Within DD-RSH-CAM, a Pb(Al) center in Al1 Ga1 Sb2 [P-4m2] (ordered phase of the alloy) is found to have a nearest-neighbour Pb–Sb distance, charge state +1 of 2.85 angstrom, a displacement of Pb from the lattice site in charge state +1 of 0.03 angstrom, a nearest-neighbour Pb–Sb distance, charge state 0 of 2.91 angstrom and a displacement of Pb from the lattice site in charge state 0 of 0.09 angstrom.